First-principles data

According to DFT (r2SCAN), the (10-10) surface of ZnO (zinc oxide) (t_film = 8.5 Å) has a surface energy of 1.10 J/m².
At the MACE-MPA-0 (machine-learned potential) level, the (010) surface of In2O3 in Pbcn (5.5 Å film) shows a surface energy of 1.21 J/m².
According to PBE+D3(BJ), the (110) surface of lithium zinc germanide (Li2ZnGe) in F-43m (t_film = 8.6 Å) (remark: doubtful: it includes the strain energy of another functional's geometry) has a surface energy of 1.04 J/m².
At the DFT-PBE level, β-cristobalite silica(110) surface in I-42d (t_film = 8.8 Å) (remark: doubtful: it includes the strain energy of another functional's geometry) shows a surface energy of 1.87 J/m². When SiO2 (amorphous) is measured, the mean surface energy is 0.259 J/m² (296 K, surface in air, HF solution calorimetry).
At the DFT (r2SCAN) level, the (010) surface of titanium molybdenum sulfide (TiMo2S4) in C2/m (t_film = 4.7 Å) shows a surface energy of 0.96 J/m².
At the PET-MAD-S 1.6 (machine-learned potential) level, the (10-10) surface of LiAg in P63/mmc (12.7 Å film) shows a surface energy of 0.75 J/m².
According to DFT-PBEsol, the (110) surface of chromium zirconium nitride (CrZrN2) in P4/mmm (t_film = 8.8 Å) has a surface energy of 1.33 J/m².
At the DFT (r2SCAN) level, monoclinic hafnium oxide(001) surface (t_film = 5.3 Å) (remark: doubtful: it includes the strain energy of another functional's geometry) shows a surface energy of 1.48 J/m².
At the DFT-PBEsol level, the (001) surface of Cs2Se in Pnma (16.0 Å film) shows a surface energy of 0.18 J/m².
At the DFT-PBE level, the (11-20) surface of SnSi3C4 in P3m1 (8.1 Å film) shows a surface energy of 1.98 J/m².
According to SevenNet-l3i5 (machine-learned potential), the (111) surface of L12 PdCu3 in Pm-3m (6.4 Å film) has a surface energy of 1.19 J/m².
According to DFT (LDA), the (10-10) surface of wurtzite InN in P63mc (6.1 Å film) (remark: doubtful: it includes the strain energy of another functional's geometry) has a surface energy of 1.35 J/m².
According to DFT (LDA), the (010) surface of Ga4P2AsSb in Cm (10.0 Å film) (remark: doubtful: it includes the strain energy of another functional's geometry) has a surface energy of 0.78 J/m².
At the SevenNet-0 (machine-learned potential) level, Si2CGe(100) surface in Pmn2_1 (t_film = 8.1 Å) shows a surface energy of 0.72 J/m².
According to revPBE, the (11-20) surface of GaAlPSb in P3m1 (8.3 Å film) (remark: doubtful: it includes the strain energy of another functional's geometry) has a surface energy of 0.31 J/m².
According to PET-OMAD-S (machine-learned potential), the (001) surface of tungsten molybdenum silicide (WMo2Si6) in C222 (t_film = 19.7 Å) has a surface energy of 1.82 J/m².